{"compound": "monoclinic Hf2ZrSn2S10 (hafnium zirconium tin sulfide)", "space_group": "Cm", "system": "neutral zirconium on the tin site (ZrSn) (site 2 of 2), 30-atom supercell, elemental reference states", "method": "r2SCAN+rVV10", "remark": "doubtful: it includes the strain energy of another functional's geometry", "energy of formation [eV]": -3.95}